Calculations on the (010) surface of orthorhombic ZrF4 [Cmcm] with r2SCAN+rVV10 yield a surface energy of 0.18 J m-2.
With r2SCAN+rVV10, we obtain for the (102) surface of Be6SiP2S [P-4m2] (remark: may be polar) a surface energy of 0.94 J m-2.
With DFT (r2SCAN), we obtain for the (110) surface of Y3ThFe6Rh2Ge8 [Cm] a surface energy of 1.43 J m-2.
Calculations on the (010) surface of NaAsSe2 [Pc] with r2SCAN+rVV10 yield a surface energy of 0.22 J m-2.